DFT results

r2SCAN+U gives Cs2Li2NiF6 (space group C2/m) a N_v at 300 K of 1.5e+21 per cm³, an energy offset ΔE to the next same-spin valence band of 0.12 eV and an energy spacing ΔE between the α- and β-spin valence-band tops of 0.13 eV.
r2SCAN+U+rVV10 gives TlCoCrCl6 (space group C2) a N_v at 300 K of 2.5e+19 per cm³, an energy offset ΔE to the next same-spin valence band of 0.53 eV and an energy spacing ΔE between the α- and β-spin valence-band tops of 0.22 eV.
r2SCAN+U+rVV10 gives KTl2VCl6 (space group R-3) a N_v at 300 K of 5.5e+20 per cm³, an energy offset ΔE to the next same-spin valence band of 0.00 eV and an energy spacing ΔE between the α- and β-spin valence-band tops of 0.63 eV.
r²SCAN gives Sr3Th2NpN6 (space group C2/m) a N_v at 300 K of 1.2e+20 per cm³, an energy offset ΔE to the next same-spin valence band of 0.03 eV and an energy spacing ΔE between the α- and β-spin valence-band tops of 0.88 eV.
r²SCAN predicts that AgSeO4 (space group C2/c) has a N_v at 300 K of 4.8e+19 per cm³, an energy offset ΔE to the next same-spin valence band of 0.35 eV and an energy spacing ΔE between the α- and β-spin valence-band tops of 0.93 eV.
r2SCAN+U predicts that Ba2Co9O14 (space group R-3) has a N_v at 300 K of 7.4e+20 per cm³, an energy offset ΔE to the next same-spin valence band of 0.00 eV and an energy spacing ΔE between the α- and β-spin valence-band tops of 0.10 eV.
r2SCAN+U+rVV10 gives In3CrCl6 (space group R-3c) a N_v at 300 K of 8.1e+19 per cm³, an energy offset ΔE to the next same-spin valence band of 0.11 eV and an energy spacing ΔE between the α- and β-spin valence-band tops of 0.00 eV.
r²SCAN gives Sr2ScPuO6 (space group P21/c) a N_v at 300 K of 6e+20 per cm³, an energy offset ΔE to the next same-spin valence band of 0.00 eV and an energy spacing ΔE between the α- and β-spin valence-band tops of 1.06 eV.
r2SCAN+rVV10 gives CsCdPuS3 (space group Cmcm) a N_v at 300 K of 1.5e+20 per cm³, an energy offset ΔE to the next same-spin valence band of 0.01 eV and an energy spacing ΔE between the α- and β-spin valence-band tops of 1.73 eV.
r2SCAN+U gives Mn3Cr2Ge3O12 garnet a N_v at 300 K of 1.2e+20 per cm³, an energy offset ΔE to the next same-spin valence band of 0.00 eV and an energy spacing ΔE between the α- and β-spin valence-band tops of 1.67 eV.
r2SCAN+U gives Cr2NbV3(PO4)6 (space group P1) a N_v at 300 K of 7.7e+20 per cm³, an energy offset ΔE to the next same-spin valence band of 0.52 eV and an energy spacing ΔE between the α- and β-spin valence-band tops of 0.44 eV.
r2SCAN+U predicts that MgVF6 (space group C2/m) has a N_v at 300 K of 2e+21 per cm³, an energy offset ΔE to the next same-spin valence band of 2.45 eV and an energy spacing ΔE between the α- and β-spin valence-band tops of 2.57 eV.